Simulation summary

1. MAX-phase Nb₂GeC: r2SCAN volume 14 A^3/atom
2. Hf₃ZrTi₂N₆ in P-6m2, #187: r2SCAN volume 11 A^3/atom
3. CaCdBr₂ in R-3m, #166: PBEsol (remark: without LO-TO splitting) highest optical phonon frequency at Γ 246 cm-1
4. Ca₄BiSeSI in I-4m2, #119: LDA (VWN) conduction-band effective mass 0.31 m0
5. BaPdZn2Si in I4mm: PET-OMat-S (machine-learned potential) volume 21 A^3/atom
6. BaPt₃Cu₂ in P6/mmm, #191: PET-OMat-S (machine-learned potential) volume 18 A^3/atom
7. ordered In₀.₅Al₀.₅N in P3m1, #156: HSE06 calculated minimum direct band gap 1.743 eV [measured: In0.5Al0.5N (alloy, wurtzite, P63mc): optical gap = 2.56 eV (film, sputtered on sapphire, degenerate n-type 10^20-10^21 cm-3, Burstein-Moss shifted)]
8. MoNi₅ in P-62m, #189: r2SCAN formation enthalpy 0.0 eV/atom
9. Rb₂TlRhF₆ in Fm-3m, #225: r2SCAN (remark: without LO-TO splitting) highest optical phonon frequency at Γ 524 cm-1
10. Mg₅Ag in R32, #155: MS0 volume 21 A^3/atom
11. Y₂LaSi₆ in P6/mmm, #191: r2SCAN ρph(300 K) in the ab plane 28.96 uOhm cm, c-axis resistivity due to electron-phonon scattering at 300 K 53.68 uOhm cm, dimensionless electron–phonon coupling λel-ph 1.102, conduction-electron mean free path at 300 K 3.112 nm
12. rock-salt YN in Fm-3m, #225, +1.2% shear strain between [001] and [110]: PBEsol lowest q = 0 optical phonon frequency ν_opt (minus sign if imaginary) 187.7 cm-1